At the HSE06 level, an O vacancy defect in Lu2 O5 Zr1 [No. 63] (8f lattice site located at 0, 0.05, 0.62) shows a transition level above valence band (+2/+1) of 3.19 eV, a transition level below conduction band (+2/+1) of 2.61 eV, a transition level above valence band (+1/0) of 4.14 eV, a transition level below conduction band (+1/0) of 1.66 eV, a transition level above valence band (0/-1) of 5.38 eV and a transition level below conduction band (0/-1) of 0.42 eV.

According to HSE06, H in an interstitial position in S1 Se3 Sr4 [No. 123] has a transition level above valence band (+1/-1) of 1.94 eV and a transition level below conduction band (+1/-1) of 1.16 eV.

According to r2SCAN with HSE06 band edges, Se at the P position in Fe1 P4 Si4 [No. 1] (site at 0.16 0.01 0.31, multiplicity 1, Wyckoff letter a) has a transition level above valence band (+1/0) of 1.83 eV and a transition level below conduction band (+1/0) of 0.04 eV.

At the HSE06 level, Sn at the In position in orthorhombic indium vanadate shows a transition level above valence band (+1/-1) of 3.93 eV and a transition level below conduction band (+1/-1) of 0.78 eV.

At the r2SCAN+rVV10 with HSE06 band edges level, Cr at the Ti position in Ba3 S5 Ti1 [No. 140] shows a transition level above valence band (+1/0) of 0.20 eV, a transition level below conduction band (+1/0) of 2.00 eV, a transition level above valence band (0/-1) of 1.35 eV, a transition level below conduction band (0/-1) of 0.85 eV, a transition level above valence band (-1/-2) of 2.16 eV and a transition level below conduction band (-1/-2) of 0.05 eV.

According to HSE06, Cl at the S position in Cu4 S16 Zr7 [No. 160] (at (0.17, 0.83, 0.02) on the 9b Wyckoff position) has a transition level above valence band (+1/0) of 1.09 eV and a transition level below conduction band (+1/0) of 0.00 eV.

According to DD-RSH-CAM, Br at the Te position in In1 Si1 Te3 [No. 12] (Wyckoff 8j, x = 0.24, y = 0.17, z = 0.74) (remark: further charges may be stable) has a transition level above valence band (+1/0) of 1.19 eV and a transition level below conduction band (+1/0) of 0.03 eV.

At the r2SCAN+rVV10 with HSE06 band edges level, antisite Sn on the Ga sublattice in As4 Ga2 Mg1 Sn1 [No. 121] shows a transition level above valence band (+1/0) of 1.16 eV and a transition level below conduction band (+1/0) of 0.01 eV.

According to HSE06, vanadium at the Sn position in Ca2 O6 Pt1 Sn1 [No. 14] has a transition level above valence band (+1/0) of 0.78 eV, a transition level below conduction band (+1/0) of 1.98 eV, a transition level above valence band (0/-1) of 1.87 eV and a transition level below conduction band (0/-1) of 0.89 eV.

At the HSE06 level, F at the S position in stannite Cu2HgSnS4 shows a transition level above valence band (+1/0) of 0.69 eV and a transition level below conduction band (+1/0) of 0.00 eV.

At the PBE0 level, a H–H defect pair (H(i)–H(i)) in calcium fluoride (CaF2) [No. 225] shows a transition level above valence band (+2/0) of 4.33 eV and a transition level above valence band (0/-2) of 8.38 eV.

At the r2SCAN+rVV10 with HSE06 band edges level, an As interstitial in As1 Ga4 Sb3 [No. 215] shows a transition level above valence band (+1/0) of 0.20 eV, a transition level below conduction band (+1/0) of 0.27 eV, a transition level above valence band (0/-1) of 0.21 eV and a transition level below conduction band (0/-1) of 0.26 eV.

According to DD-RSH-CAM, Ge at the Dy position in cubic dysprosium oxide (site at 0 0 0, multiplicity 8, Wyckoff letter a) (remark: 4f levels left out) has a transition level above valence band (+1/-1) of 4.43 eV and a transition level below conduction band (+1/-1) of 2.48 eV.

At the r2SCAN+rVV10 with HSE06 band edges level, Li on Hg's site in HgInAsSe [R3m] shows a transition level above valence band (0/-1) of 0.02 eV and a transition level below conduction band (0/-1) of 0.18 eV.

According to HSE06, Ba on K's site in KPO3 [P21/c] (site 4e at 0.31 0.74 0.9) has a transition level above valence band (+1/-1) of 5.48 eV and a transition level below conduction band (+1/-1) of 1.56 eV.

According to DD-RSH-CAM, a N vacancy defect in wurtzite-derived Zn3WN4 (site at 0 0.14 0.62, multiplicity 2, Wyckoff letter a) (remark: further charges may be stable) has a transition level above valence band (-1/-2) of 3.67 eV and a transition level below conduction band (-1/-2) of 0.54 eV.

At the HSE06 level, a Cd vacancy defect in Cd3 Cl8 Hg1 [No. 166] shows a transition level above valence band (+1/0) of 0.29 eV, a transition level below conduction band (+1/0) of 3.49 eV, a transition level above valence band (0/-2) of 1.52 eV and a transition level below conduction band (0/-2) of 2.26 eV.

According to r2SCAN with HSE06 band edges, As at the Si position in Ag1 Ba2 Si3 [No. 70] (16f lattice site located at 0.12, 0.47, 0.12) has a transition level above valence band (+1/0) of 0.16 eV and a transition level below conduction band (+1/0) of 0.01 eV.

At the r2SCAN with HSE06 band edges level, interstitial H in Ba(PF6)F [P-1] shows a transition level above valence band (+1/-1) of 5.55 eV and a transition level below conduction band (+1/-1) of 3.14 eV.

According to r2SCAN with HSE06 band edges, Ho at the Zn position in Ga1 N1 O1 Zn1 [No. 29] (remark: further charges may be stable; 4f levels left out) has a transition level above valence band (+1/0) of 2.65 eV and a transition level below conduction band (+1/0) of 0.03 eV.

At the r2SCAN with HSE06 band edges level, La on Ba's site in Ba4SrO5 [I4/m] (remark: Its formation energy is below zero at every Fermi level, so either the crystal takes up this defect in bulk, or a competing phase that would limit it isn't listed) shows a transition level above valence band (+1/0) of 3.49 eV and a transition level below conduction band (+1/0) of 0.00 eV.

According to HSE06, Li in an interstitial position in α-PbO2-type germanium dioxide has a transition level above valence band (+1/0) of 3.96 eV and a transition level below conduction band (+1/0) of 0.02 eV.

According to HSE06, a C–vacancy defect pair (C(S)–v(S)) in 2H-tungsten disulfide has a transition level above valence band (0/-1) of 1.04 eV and a transition level below conduction band (0/-1) of 0.46 eV.

At the r2SCAN with HSE06 band edges level, La on Sr's site in SrZn2O3 [Immm] shows a transition level above valence band (+1/0) of 2.97 eV and a transition level below conduction band (+1/0) of 0.01 eV.